Computed values

SrCo2In2 (space group I4/mmm) by AM05 -> ΔEf 0.07 eV/atom